DFT results

Task: estimate the DFT (r2SCAN) result for a vacancy of Hf next to a vacancy of O in HfO2 [Pca21] (in its lowest form at each charge) (remark: not checked against measurements).
Answer: relaxation volume ΔV_rel of the -2 charge state, Fermi energy at the valence band edge 5.9 Å3, relaxation volume ΔV_rel of the -2 charge state, Fermi energy at the conduction band edge 2.3 Å3, rate of change of the formation energy with equibiaxial tensile strain in (001), charge -2, Fermi level at the top of the valence band -7 meV/% and strain sensitivity of the charged-state formation energy at the VBM, q = -2, uniaxial tensile stress along [100], signed per unit tensile strain 17 meV/%

Q: What does optB88-vdW//rev-vdW-DF2 give for the reaction Rh(Cp)* + O* → Rh* + cyclo[CH(O)CHCHCHCH]* on Rh(111) (remark: the same calculation in rev-vdW-DF2 missed its lab check; the saddle is only one stage's, and another may be higher; DFT didn't follow the whole path)?
A: The activation energy relative to the separately adsorbed reactants is 2.24 eV.